{"compound": "isolated neutral Cu–Sb atom pair", "system": "lowest-lying state found, central collision (b = 0), energy in the centre-of-mass frame", "method": "scalar-relativistic MP2", "remark": "not checked against measurements", "r_min at 1 eV [Å]": 1.849, "r_min at 3 eV [Å]": 1.751, "r_min at 10 eV [Å]": 1.570, "r_min at 30 eV [Å]": 1.355, "r_min at 100 eV [Å]": 1.100, "r_min at 300 eV [Å]": 0.872}
{"compound": "isolated neutral O–Ca atom pair", "system": "lowest-lying state found, central collision (b = 0), energy in the centre-of-mass frame", "method": "scalar-relativistic CCSD(T)", "remark": "not checked against measurements; less sure, as one determinant describes the pair poorly", "r_min at 100 eV [Å]": 0.747}
{"compound": "isolated neutral Pd–Os atom pair", "system": "lowest-lying state found, central collision (b = 0), energy in the centre-of-mass frame", "method": "scalar-relativistic CCSD(T)", "remark": "not checked against measurements; lacks spin-orbit coupling, which matters here; less sure, as one determinant describes the pair poorly", "r_min at 1 eV [Å]": 1.910, "r_min at 3 eV [Å]": 1.824, "r_min at 10 eV [Å]": 1.648}
{"compound": "isolated neutral Rb–Cs atom pair", "system": "lowest-lying state found, central collision (b = 0), energy in the centre-of-mass frame", "method": "scalar-relativistic PBE0", "remark": "not checked against measurements", "r_min at 1 eV [Å]": 2.829, "r_min at 3 eV [Å]": 2.449, "r_min at 10 eV [Å]": 2.042, "r_min at 30 eV [Å]": 1.679, "r_min at 100 eV [Å]": 1.292, "r_min at 300 eV [Å]": 0.972}
{"compound": "isolated neutral N–Au atom pair", "system": "lowest-lying state found, central collision (b = 0), energy in the centre-of-mass frame", "method": "scalar-relativistic PBE0", "remark": "not checked against measurements", "r_min at 1000 eV [Å]": 0.4749, "r_min at 3000 eV [Å]": 0.3186}
{"compound": "an isolated pair of neutral H and Ir atoms", "system": "lowest electronic state found, head-on collision, by centre-of-mass energy", "method": "scalar-relativistic CCSD(T)", "remark": "not checked against measurements", "r_min at 300 eV [Å]": 0.373, "r_min at 1000 eV [Å]": 0.2243, "r_min at 3000 eV [Å]": 0.1307}
{"compound": "an isolated pair of neutral P and Ti atoms", "system": "lowest electronic state found, head-on collision, by centre-of-mass energy", "method": "scalar-relativistic LDA", "remark": "not checked against measurements", "r_min at 1 eV [Å]": 1.561, "r_min at 3 eV [Å]": 1.506, "r_min at 10 eV [Å]": 1.367, "r_min at 30 eV [Å]": 1.159, "r_min at 100 eV [Å]": 0.919, "r_min at 300 eV [Å]": 0.684}
{"compound": "isolated neutral Mn–Ir atom pair", "system": "lowest-lying state found, central collision (b = 0), energy in the centre-of-mass frame", "method": "scalar-relativistic Hartree-Fock", "remark": "not checked against measurements; lacks spin-orbit coupling, which matters here", "r_min at 3 eV [Å]": 1.943, "r_min at 10 eV [Å]": 1.649, "r_min at 30 eV [Å]": 1.351, "r_min at 100 eV [Å]": 1.076}
{"compound": "isolated neutral Br–Hg atom pair", "system": "lowest-lying state found, central collision (b = 0), energy in the centre-of-mass frame", "method": "scalar-relativistic CCSD(T)", "remark": "not checked against measurements", "r_min at 1000 eV [Å]": 0.705, "r_min at 3000 eV [Å]": 0.515}
{"compound": "isolated neutral Cr–Lu atom pair", "system": "lowest-lying state found, central collision (b = 0), energy in the centre-of-mass frame", "method": "scalar-relativistic Hartree-Fock", "remark": "not checked against measurements", "r_min at 1000 eV [Å]": 0.621, "r_min at 3000 eV [Å]": 0.4475}
{"compound": "isolated neutral S–Nb atom pair", "system": "lowest-lying state found, central collision (b = 0), energy in the centre-of-mass frame", "method": "scalar-relativistic MP2", "remark": "not checked against measurements", "r_min at 1000 eV [Å]": 0.535, "r_min at 3000 eV [Å]": 0.3639}
{"compound": "isolated neutral Cl–Mn atom pair", "system": "lowest-lying state found, central collision (b = 0), energy in the centre-of-mass frame", "method": "scalar-relativistic MP2", "remark": "not checked against measurements", "r_min at 10 eV [Å]": 1.386, "r_min at 30 eV [Å]": 1.173, "r_min at 100 eV [Å]": 0.898, "r_min at 300 eV [Å]": 0.695, "r_min at 1000 eV [Å]": 0.4727, "r_min at 3000 eV [Å]": 0.3149}
{"compound": "isolated neutral Na–Y atom pair", "system": "lowest-lying state found, central collision (b = 0), energy in the centre-of-mass frame", "method": "scalar-relativistic r²SCAN", "remark": "not checked against measurements", "r_min at 1 eV [Å]": 2.258, "r_min at 3 eV [Å]": 1.944, "r_min at 10 eV [Å]": 1.593, "r_min at 30 eV [Å]": 1.285, "r_min at 100 eV [Å]": 0.949, "r_min at 300 eV [Å]": 0.699}
{"compound": "an isolated pair of neutral As and Kr atoms", "system": "lowest electronic state found, head-on collision, by centre-of-mass energy", "method": "scalar-relativistic MP2", "remark": "not checked against measurements", "r_min at 1000 eV [Å]": 0.613}
{"compound": "an isolated pair of neutral Nb and I atoms", "system": "lowest electronic state found, head-on collision, by centre-of-mass energy", "method": "scalar-relativistic ωB97M-V", "remark": "not checked against measurements", "r_min at 1 eV [Å]": 2.045, "r_min at 3 eV [Å]": 1.961, "r_min at 10 eV [Å]": 1.783, "r_min at 30 eV [Å]": 1.553, "r_min at 100 eV [Å]": 1.251, "r_min at 300 eV [Å]": 0.969}
{"compound": "an isolated pair of neutral V and W atoms", "system": "lowest electronic state found, head-on collision, by centre-of-mass energy", "method": "scalar-relativistic CCSD(T)", "remark": "not checked against measurements; lacks spin-orbit coupling, which matters here", "r_min at 1 eV [Å]": 1.552, "r_min at 3 eV [Å]": 1.499, "r_min at 10 eV [Å]": 1.390, "r_min at 30 eV [Å]": 1.241}